Computed values

At the transition-state theory on ωB97M-V//r2SCAN+rVV10 level, the reaction Si-H* + ZrCl4 → Si-ZrCl3* + HCl (ligand exchange on a hydrogen-ended surface) on Si(100)-(2×1), with one H on each dimer atom (1.18 nm² cell) (remark: not checked against measurements; the products lie above the transition state) shows a decadic logarithm of the rate per available site in 1/s, from the gas phase over the barrier, at 1 Torr and 100 °C of -14.7, a decadic logarithm of the rate per available site in 1/s, from the gas phase over the barrier, at 1 Torr and 200 °C of -11.1, a decadic logarithm of the rate per available site in 1/s, from the gas phase over the barrier, at 1 Torr and 300 °C of -8.8, a decadic logarithm of the rate per available site in 1/s, from the gas phase over the barrier, at 1 Torr and 400 °C of -7.1, a common logarithm of the rate constant in s⁻¹ for the adsorbed reactant to cross the barrier at 100 °C of -10.5 and a common logarithm of the rate constant in s⁻¹ for the adsorbed reactant to cross the barrier at 200 °C of -5.5.